formula; space group; functional; remark; static relative permittivity
Ag1 B1 Se2; Cc; DFT (PBEsol); -; 10.3
As1 N6 P1 Zn4; Cm; r2SCAN+D4; -; 10.4
Cd2 S1 Se3 Zn2; R3m; DFT (PBEsol); doubtful; 11.1
As2 Ba4 Br1 H1; R-3m; r2SCAN+D4; -; 15.0